Calculated properties

1. trigonal PdScP (P31m), Ag_Pd, site fraction 1/9: r²SCAN+SOC (remark: doubtful: the average over energy may be far from the value at the Fermi level itself, and can even change the other way) DOS near EF (about ±0.4 eV) 0.198 states/eV per atom
2. monoclinic Sc6Te2Se (C2/m): PBEsol DOS near EF (about ±0.4 eV) 0.866 states/eV per atom
3. Nb2CSSe, two-dimensional crystal: r²SCAN+rVV10+SOC DOS near EF (about ±0.4 eV) 0.259 states/eV per atom
4. trigonal Mo2C (P-31m), Mg_Mo, site fraction 1/18: HSE06 DOS near EF (about ±0.4 eV) 0.429 states/eV per atom
5. monoclinic Zn8Au3 (C2/m): optPBE-vdW DOS near EF (about ±0.4 eV) 0.238 states/eV per atom
6. monoclinic La6Sb3As2Te (C2/m), neutral v_La (next to 3 As and 3 Sb), 36 atoms per supercell: HISS DOS near EF (about ±0.4 eV) 0.121 states/eV per atom
7. hexagonal Zn2Ag (P6_3/mmc): PBEsol (remark: doubtful) DOS near EF (about ±0.4 eV) 0.194 states/eV per atom
8. rhombohedral FeCr3Mo2 (R-3m), neutral C_i, 24 atoms per supercell: vdW-DF3-opt2 DOS near EF (about ±0.4 eV) 1.117 states/eV per atom
9. Hf2TiInC (P2/m): HSEsol DOS near EF (about ±0.4 eV) 0.490 states/eV per atom
10. orthorhombic GaNi2Co5 (Amm2), neutral Co_Ni (site 1 of 2), 32 atoms per supercell: r²SCAN+rVV10 DOS near EF (about ±0.4 eV) 0.793 states/eV per atom, spin polarisation in the vicinity of the Fermi level -61.02 %, net μ_spin per cell 40.48 Bohr magnetons, maximum local spin moment 1.993 Bohr magnetons
11. VSe5, two-dimensional crystal: PBEsol (remark: doubtful) DOS near EF (about ±0.4 eV) 0.305 states/eV per atom
12. monoclinic Ge3Si4C3 (Cm): r2SCAN DOS near EF (about ±0.4 eV) 0.119 states/eV per atom
13. Cu (Fm-3m), Cd substituting for Cu, 1 in 27: HSE06 (remark: doubtful) DOS near EF (about ±0.4 eV) 0.182 states/eV per atom
14. tetragonal SnCd3Se4 (P4/mmm), neutral v_Sn, 32 atoms per supercell: v2-sregTM DOS near EF (about ±0.4 eV) 0.150 states/eV per atom
15. 2H-NbS2 (P63/mmc), Au substituting for Nb, 1 in 8: vdW-DF-cx DOS near EF (about ±0.4 eV) 0.536 states/eV per atom
16. cubic Sn2La6NO (Fm-3m), Ga_Sn, site fraction 1/8: PBEsol DOS near EF (about ±0.4 eV) 0.726 states/eV per atom